Calculated properties

Mn3Co4Si (I4/mmm)
functional: r²SCAN
formation energy: -0.30 eV atom⁻¹

Cu3TiTe4 (P-43m)
functional: r2SCAN+rVV10
formation energy: -0.37 eV atom⁻¹

CaRh2O4 (Pnma)
functional: r2SCAN0
formation energy: -1.82 eV atom⁻¹

La3GaSe6 (Cmc21)
functional: r²SCAN
formation energy: -1.94 eV atom⁻¹

NbI2Cl2 (Immm)
functional: HSE06+D3
formation energy: -1.01 eV atom⁻¹

Fe6SiB2 (P-62m)
functional: r²SCAN
formation energy: -0.10 eV atom⁻¹

Cd2ZnS3 (Cc)
functional: r2SCAN+rVV10
formation energy: -0.84 eV atom⁻¹

Ga2SiSe (I-42d)
functional: HSE
formation energy: -0.31 eV atom⁻¹